Computed values

Formula, Symmetry, Case, Functional, Remark, Result
zinc-blende aluminum arsenide, F-43m, "Inᵢ defect, lowest-energy state along the hop path", GGA-PBEsol, a rival form or path lies close; not checked against measurements, "relaxation volume in charge state +1 with the Fermi level at the valence band maximum 23.8 Å3; relaxation volume for q = +1, EF at the CBM 20.1 Å3"
near-interface V_O–H complex for Al-doped HfO₂/SiO₂ on Si(001), -, "0.5 Å into the amorphous SiO2 from interface 2, the first interface of SiO2 with HfO2", r²SCAN, one site in one model; this method missed its lab check, "Si–H interatomic distance, q = +1 1.468 Å; ν̃_harm(Si-H), charge state +1 2299 1/cm; anharmonically corrected Si-H stretching frequency, q = +1 2236 1/cm; harmonic Si–D stretching frequency, charge state +1 1654 1/cm; anharmonically corrected Si-D stretch wavenumber for charge state +1 1621 1/cm"